Crystal & Space group & Method & Energy of formation [eV per atom] \\
\hline
tetragonal NbSiSe & P4/nmm & RPA@r2SCAN & -0.69 \\